## ZnAl2S4 (zinc thioaluminate), two-dimensional (2D) nanosheet
MS2 results
remark: doubtful
E_vac − E_F: 6.79 eV